{"formula": "the gas-phase dissociative ionization e⁻ + ScCl2Br → ScClBr + Cl⁺ + 2 e⁻", "xc": "PBE0-D3(BJ)//ωB97X-D3(BJ)", "remark": "not checked against measurements", "Eth (thermochemical, 0 K) [eV]": 18.13}
{"formula": "reaction CFBrI(g) + e⁻ → CFBr(g) + I⁻(g)", "xc": "PBE0-D3(BJ)//ωB97X-D3(BJ)", "remark": "not checked against measurements", "Eth (thermochemical, 0 K) [eV]": -1.41}
{"formula": "amorphous indium-gallium oxide (3:1 In:Ga)", "case": "Ga atom (neighbours O at 1.81, 1.88 and 1.89 Å; nearest metal Ga at 3.29 Å; 1.84 Å from the defect) with the most spin in its sphere at an O vacancy (charge +1; the missing O was bonded to 2 In and 2 Ga; nearest metals Ga at 1.8 Å, Ga at 2.2 Å, In at 2.5 Å, In at 2.6 Å and In at 3.6 Å)", "xc": "r2SCAN", "remark": "a learned potential made the glass; it may ionize in a larger cell; this form is never the stable one in HSE06", "s-like net spin within the atom's PAW radius [electrons]": 0.116, "atomic p spin population (PAW sphere) [electrons]": 0.108, "l = 2 spin population in the atom's PAW augmentation sphere [electrons]": 0.004}
{"formula": "amorphous Al₂O₃ film surface with an areal OH density of 7.2/nm²", "case": "reaction O-H* + AlMe3 → O-AlMe2* + CH4 (AlMe3 = trimethylaluminium) at a full inhibitor layer of bis(dimethylamino)dimethylsilane (bound by SiMe2(NMe2)2 + H* → SiC4H12N* + C2H7N; 1.8 per nm²), 1.11 nm² cell", "xc": "r2SCAN+rVV10", "remark": "not checked against measurements; one patch of a glass that a learned potential made; the slab has a lower form", "ΔETS (vs. separated reactants) [eV]": -0.61, "ETS − EIS, with the adsorbed state as initial state (IS) [eV]": 1.09, "ΔETS = ETS(with inhibitor) − ETS(without inhibitor), best site on each surface [eV]": 0.92, "reaction energy with the products still adsorbed, referenced to the separated reactants [eV]": -2.63, "reaction energy from the separated reactants to the separated products [eV]": -2.41}
{"formula": "fluorine-terminated TiN(111) with fluorine on every site that the next nitrogen layer would occupy", "case": "reaction F* + HfCl4 → Cl* + HfFCl3, 0.93 nm² cell, gas at 10 Pa", "xc": "transition-state theory on rev-vdW-DF2//r2SCAN+rVV10", "remark": "this method missed its lab check on sticking probabilities", "Arrhenius activation energy of the reaction from the adsorbed state at 250 °C [eV]": 1.14, "log10 of the forward rate constant from the adsorbed state (s⁻¹) at 250 °C": 0.8, "log10 kr (reverse reaction, kr in s⁻¹) at 250 °C": -1.4, "log10 of the reactive sticking probability at 250 °C": -13.2}
{"formula": "gas-phase dissociative electron attachment e⁻ + GeMeCl3 → GeMeCl2⁻ + Cl", "xc": "ωB97M-V//ωB97X-D3(BJ)", "remark": "not checked against measurements", "Eth (thermochemical, 0 K) [eV]": 1.10}
{"formula": "Si-O bond breaking by H₃PO₄ (aqueous, SiO_xN_y cluster model Si(NH₂)₂(OH)-OSiH₃)", "case": "3 further explicit waters, etchant at 1 mol/L, associative path", "xc": "r2SCAN-D4/SMD//B3LYP-D4", "remark": "this method missed its lab check", "G_rel of the 3rd intermediate (adduct, T = 25 °C, zero at isolated reactants) [kJ/mol]": -52.3, "Gibbs free energy of the fourth intermediate (adduct) relative to the separated reactants at 25 °C [kJ/mol]": -12.3, "G_rel of the 5th TS (Si-O bond scission, T = 25 °C, referenced to separated reactants) [kJ/mol]": 9.6, "ΔG of the product complex vs. separated reactants (25 °C) [kJ/mol]": -6.6}
{"formula": "fluorite-type CoSi₂", "sg": "Fm-3m, #225", "case": "silicon on the cobalt site (SiCo)", "xc": "PBEsol", "remark": "not checked against measurements", "relaxation volume ΔV_rel [Å3]": 7.6, "strain derivative of the formation energy under tensile biaxial strain in the (001) plane [meV/%]": -72, "strain coefficient of the formation energy for uniaxial stress along [100], tension positive [meV/%]": -22}
{"formula": "atomic O on the Ru/Si-terminated CsCl-type RuSi(110) surface", "case": "the most weakly bound atom of an adsorbed layer of 5.5 O atoms/nm² (4 per cell), with the others left on the surface, most stable site", "xc": "rev-vdW-DF2", "remark": "the layer reconstructs the surface, and other reconstructions may be lower", "height of O relative to the top atomic plane of the clean surface [Å]": 0.96, "O–Si nearest-neighbour distance [Å]": 1.65, "O–Ru nearest-neighbour distance [Å]": 2.05, "distance from O to its nearest O neighbor in the adlayer [Å]": 2.54, "Bader effective charge of O [e]": -1.26}
{"formula": "polar orthorhombic (Pca21) ZrO2 with Mg on 3.12% of the cation sites and Nb on 6.25% of the cation sites", "case": "stress-free, one quasi-random Zr29Nb2MgO64 cell", "xc": "PBEsol", "remark": "not checked against measurements", "average high-frequency dielectric constant ε∞": 5.58}
{"formula": "bixbyite In2O3", "sg": "Ia-3", "case": "interstitial Fe, charge +2, 4 unpaired electrons", "xc": "r2SCAN", "Fe-O bond length (3 nearest O atoms) [Å]": 1.92, "nearest-neighbor Fe–In distance [Å]": 2.51}
{"formula": "layered hexagonal GaN doped with 25 cat% Dy, held flat", "case": "stress-free, one quasi-random Ga36Dy12N48 cell", "xc": "r2SCAN+rVV10", "remark": "not checked against measurements", "lattice parameter a [Å]": 3.477, "c [Å]": 4.784}
{"formula": "isolated neutral Ba–Ir diatomic system", "case": "lowest electronic state found, head-on collision, by centre-of-mass energy", "xc": "scalar-relativistic PBE0", "remark": "not checked against measurements", "closest-approach distance at 300 eV [Å]": 1.020, "closest-approach distance at 1000 eV [Å]": 0.770, "closest-approach distance at 3000 eV [Å]": 0.568}
{"formula": "W₅Si₃", "sg": "I4/mcm, #140", "case": "random substitution of tungsten by silicon, 6.2 per 100 lattice sites, or 10% of the W sites", "xc": "LDA on PBEsol geometries", "density of states at the Fermi level [states/(eV atom)]": 0.52}
{"formula": "N2O adsorbed on Si(111), with one H on each top Si atom", "case": "coverage 0.87 per nm², intact", "xc": "r2SCAN+rVV10", "remark": "at best metastable, as a reacted form is lower in r2SCAN+rVV10", "Bader net charge on the adsorbed molecule or its fragments [e]": -0.02, "adsorption-induced vacuum level shift [eV]": -0.01}
{"formula": "α-In₂Se₃-like In₂S₃ homobilayer in AbBcA BaCcB registry (bottom layer tetrahedral side down, top layer tetrahedral side up)", "case": "sites lettered from the bottom, anions in capitals, in an applied vertical field D/ε0, positive upward, atoms held fixed, steps are vacuum above minus below, without the applied field's own drop", "xc": "r2SCAN+rVV10", "remark": "not checked against measurements", "step in electrostatic potential at an applied E-field of -2 V nm⁻¹ [mV]": -3094.8, "step in electrostatic potential at an applied E-field of -1 V nm⁻¹ [mV]": -1549.0, "step in electrostatic potential at an applied E-field of -0.4 V nm⁻¹ [mV]": -621.7, "step in electrostatic potential at an applied E-field of 0 V nm⁻¹ [mV]": -3.6, "step in electrostatic potential at an applied E-field of 0.4 V nm⁻¹ [mV]": 614.4, "step in electrostatic potential at an applied E-field of 1 V nm⁻¹ [mV]": 1541.9}
{"formula": "the gas-phase reaction ZnMe(OEt) → ZnMe + OEt", "xc": "a collision-limit estimate on r2SCAN-D4//PBE0-D3(BJ)", "remark": "not checked against measurements", "log10 k∞ (s⁻¹), upper bound, 200 °C": -19.9, "log10 k∞ (s⁻¹), upper bound, 300 °C": -13.2, "log10 k∞ (s⁻¹), upper bound, 400 °C": -8.5}
{"formula": "gas-phase reaction WF6 + cyclo[OSiH2OSiH2OSiH2] → W(OSiH2OSiH2OSiH2F)F5", "case": "second reactant: a molecular model of a siloxane ring of three Si; surface modeled: silica", "xc": "ωB97M-V//ωB97X-D3(BJ)", "remark": "not checked against measurements; part of the path wasn't followed, so the barrier may be higher", "activation enthalpy ΔH‡ at 298 K for the singlet pathway from isolated reactants [kJ/mol]": 67.9}
{"formula": "the reaction Al(CH3)Br* → AlBr* + CH3* on Mo(321)", "xc": "harmonic transition-state theory on optB88-vdW//rev-vdW-DF2", "remark": "the same calculation in rev-vdW-DF2 missed its lab check on barriers; further bonds break past the saddle", "log10(kf/s⁻¹) at 200 °C": 12.1, "log10(kf/s⁻¹) at 300 °C": 12.2, "log10(kf/s⁻¹) at 400 °C": 12.3, "log10(k_rev/s⁻¹) at 300 °C, per site at unit coverages": 4.3}
{"formula": "Hf₀.₅Zr₀.₅O₂ (polar orthorhombic Pca2₁) doped with Ba on 6.25% of the cation sublattice and charge-balanced by vacancies on 3.12% of O sites", "case": "(111) film at +2% biaxial strain, one quasi-random Hf15Zr15Ba2O62 cell, single domain, axis 1 the long one and 3 along the polarization as counted from fluorite", "xc": "PBEsol", "remark": "not checked against measurements; the polar phase is strongly distorted; functionals disagree widely", "out-of-plane d33,f of a substrate-clamped film [pm/V]": 0.20}
{"formula": "amorphous gallium-zinc oxide (1:2 Ga:Zn)", "case": "Ga atom (bonded to 4 O; 3.67 Å from the defect) (the higher in shift of 2 such) at an O vacancy holding one H (charge -1; as H on metal; the missing O was bonded to 2 Ga and 2 Zn; nearest metals Ga at 1.8 Å, Zn at 2.6 Å, Zn at 2.8 Å, Zn at 3.3 Å and Zn at 3.4 Å)", "xc": "r2SCAN", "remark": "not checked against measurements; a learned potential made the glass; metals trap two of the electrons, and in HSE06 such forms are almost never as stable as charge +1; includes a lasting rearrangement of the glass; without the cell's charged background, about 0.2 eV higher per unit of positive charge; with the core hole its sign may differ", "initial-state chemical shift of the Ga 1s binding energy from its mean in the defect-free film [eV]": 0.51, "ΔEB(Ga 1s, initial state) with respect to the same site in the defect-free cell [eV]": 0.18}
{"formula": "gas-phase dissociative electron attachment e⁻ + SiH(NEt2) → SiH + NEt2⁻", "xc": "r2SCAN-D4//ωB97X-D3(BJ)", "remark": "not checked against measurements", "Eth (thermochemical, 0 K) [eV]": 3.20}
{"formula": "amorphous SiO2", "case": "one Ar atom, at one cell's lowest site, centred 3.56 Å from the nearest atom of the undisturbed glass, closest contact Ar to O 3.56 Å", "xc": "r2SCAN+rVV10", "remark": "not checked against measurements; a learned potential made the glass", "insertion energy (from the gas phase, negative when bound) [eV]": -0.28, "zero-point correction to the dissolution energy [eV]": 0.00}
{"formula": "MoSi₂", "sg": "I4/mmm, #139", "case": "platinum at the silicon position (PtSi), rich limits set by the pure elements or spontaneous vacancies, ignoring other compounds", "xc": "r2SCAN", "remark": "not checked against measurements; may not be converged with the cell's size", "solution energy of Pt under Mo-rich conditions, relative to bulk Pt [eV]": 1.64, "solution energy of Pt under Si-rich conditions, relative to bulk Pt [eV]": 2.35}
{"formula": "gas-phase reaction Ru(allyl)2(CO)2 + NH3 → Ru(allyl)(NH2)(CO)2 + propene", "xc": "transition-state theory on ωB97M(2)//PBE0-D3(BJ)", "remark": "not checked against measurements; the saddle lies below the separated products; the barrier from the reactants' complex may be much higher", "base-10 logarithm of the per-molecule reaction rate in s⁻¹ at 200 °C and p(co-reactant) = 100 Pa": -6.7, "base-10 logarithm of the per-molecule reaction rate in s⁻¹ at 300 °C and p(co-reactant) = 100 Pa": -5.2, "base-10 logarithm of the per-molecule reaction rate in s⁻¹ at 400 °C and p(co-reactant) = 100 Pa": -4.1}
{"formula": "formation of B* and Me-amd* from BN(C(CH₃)(NCH₃))(CH₃)* on the (10-11) facet of Ru", "case": "Me-amd: N,N'-dimethylacetamidinate", "xc": "rev-vdW-DF2", "remark": "not checked against measurements", "ΔE_rxn (species adsorbed separately) [eV]": -0.06}
{"formula": "the gas-phase reaction Al(CH3CH(CH2)CH3)2(acac) → AlH(CH3CH(CH2)CH3)(acac) + CH3C(CH2)CH3", "case": "acac: acetylacetonate", "xc": "rev-vdW-DF2//PBE0-D3(BJ)", "remark": "the same calculation in ωB97M-V missed its lab check on main-group barriers", "activation enthalpy ΔH‡ at 298 K, one step [kJ/mol]": 175.4}
{"formula": "polar orthorhombic (Pca21) ZrO2 with Ge on 6.25% of the cation sites and uncompensated vacancies on 3.12% of the O sites", "case": "stress-free, one quasi-random Zr30Ge2O62 cell, single domain, axis 1 the long one and 3 along the polarization as counted from fluorite", "xc": "HSE06", "remark": "not checked against measurements", "stiffness matrix element C11 [GPa]": 300, "stiffness matrix element C22 [GPa]": 350, "stiffness matrix element C33 [GPa]": 337, "stiffness matrix element C23 [GPa]": 109, "stiffness matrix element C13 [GPa]": 80, "stiffness matrix element C12 [GPa]": 108}
{"formula": "gas-phase electron–ZrCl₂(NH₂)₂ collision process yielding the ZrCl(NH₂)₂⁺ fragment ion, a neutral Cl atom and 2 free electrons", "xc": "ωB97M-V//ωB97X-D3(BJ)", "remark": "not checked against measurements", "Eth (thermochemical, 0 K) [eV]": 11.52}
{"formula": "freestanding (-111)-oriented monoclinic ZrO₂ (P21/c) thin film with a thickness of 6 cation layers", "case": "2×1 cell, bare", "xc": "r2SCAN+rVV10", "remark": "not checked against measurements", "mean cation–anion bond length in cation layer 1 (numbered from the surface, average of the two faces) [Å]": 2.123, "mean cation–anion bond length in cation layer 2 (numbered from the surface, average of the two faces) [Å]": 2.143, "mean cation–anion bond length in cation layer 3 (numbered from the surface, average of the two faces) [Å]": 2.143}
{"formula": "Ge dangling bond back-bonded to three Ge atoms near the GeO₂/Ge(001) interface (model 2)", "case": "2.3 Å into the Ge from interface 1, total charge 0, reaction: Ge• + H2 → Ge-H + H", "xc": "r2SCAN", "remark": "one path at one site in one model; the released atom ends up bonded, not free; not checked against measurements", "initial-state energy relative to the isolated neutral dangling bond and gas-phase H₂ [eV]": 0.07, "ETS relative to neutral DB + H₂(g) [eV]": 1.18, "reaction energy from isolated reactants to isolated products [eV]": 1.52}
{"formula": "(NH₂ + H)/AlN(10-10) at full coverage (one NH₂ atop each surface Al, one H atop each surface N)", "case": "band of the Al-N stretch of NH2 bonded to Al (mixed with the motion of the slab's own bonds; one mode per cell) at the reacting site after the step N-H* + Hf(NMe2)4 → N-Hf(NMe2)3* + HNMe2, 0.9 nm² cell", "xc": "PBEsol", "remark": "the product may have lower forms", "band position (harmonic approximation) [cm⁻¹]": 698}